{"formula": "monoclinic C₆F₆", "sg": "P2₁/c", "experiment": "C6F6 (fluorographene): optical gap 3.1 eV (fluorinated graphene paper, approximate, optical transmission)", "xc": "rVV10", "calculated E_g [eV]": 3.0}
{"formula": "rhombohedral CdHg₂S₂Se", "sg": "R3m", "xc": "PBEsol+D3(BJ)", "calculated E_g [eV]": 0.0}